DFT results

LaNi4Ga6 (P-6m2); hybrid DFT (HSE06); ΔH_f: -0.53 eV atom⁻¹
FeCo4Ni3 (R3m), (11-20) surface, 6.1 Å film; DFT-PBEsol; vacuum work function: 4.52 eV
As5HfLa4 (1 0 0) (I4), 18.8 Å thick; DFT (r2SCAN); E_surf: 0.94 J m-2
AlPd5Y (P4/mmm), silver atom occupying a palladium lattice site (12-fold site), substituted fraction x = 1/20; optPBE-vdW; density of electronic states g(E) within roughly 0.4 eV on either side of the Fermi level: 0.310 states/eV per atom
Ag2Al5Co2Rh (Amm2); DFT-PBEsol (remark: doubtful: a reported test of magnetic order or of stability may not show what is said of it); cell volume per atom: 14.0 A^3/atom
Se4Ti3 (P6_3/m), nitrogen atom occupying a selenium lattice site (6-fold site), substituted fraction x = 1/16; BEEF-vdW (remark: doubtful: the average over energy may be far from the value at the Fermi level itself, and can even change the other way); density of electronic states g(E) within roughly 0.4 eV on either side of the Fermi level: 0.632 states/eV per atom
Bi2InPd6 (10-10) (P-62m), 19.5 Å thick; HSE12s; vacuum work function: 4.38 eV
CScSnZr (11-20) (P6_3mc), 8.3 Å thick; DFT (r2SCAN); vacuum work function: 3.30 eV
AlAs3GaIn2N (Aem2); hybrid DFT (HSE06); density of electronic states g(E) within roughly 0.4 eV on either side of the Fermi level: 0.029 states/eV per atom
K2PdS2 (0 1 0) (Cmc2_1), 17.2 Å thick; hybrid DFT (HSE06); theoretical band gap: 1.33 eV
infinite-layer SrCuO2 (P4/mmm), Re substituting for Sr, 1 in 8; DFT (LDA) (remark: doubtful); total magnetic moment per cell: 2.037 μ_B
CdS2Se3Zn4 (Imm2); Stillinger-Weber (force field); lowest zone-center optical phonon frequency (negative if imaginary): 62.87 cm-1
TiW2 (I4/mmm); MACE-MPA-0 (machine-learned potential); cell volume per atom: 16.2 A^3/atom
Fe3RuZn12 (Amm2); DFT-PBEsol (remark: not the ground state); density: 8.560 g/cc; average distance from each atom to its closest neighbor: 2.572 Å; cell parameter a: 5.186 Å; cell parameter along the b axis: 5.184 Å; c: 15.20 Å; average distance from Ru to its 12 nearest neighbors: 2.643 Å
AlNO2Zn2 (1 0 0) (Cmc2_1), 14.2 Å thick; r2SCAN+D3(BJ)-ATM; E_surf: 1.12 J m-2
F6KU (11-20) (R-3), 11.5 Å thick; LDA+U; total magnetic moment per atom: 0.12 μB/atom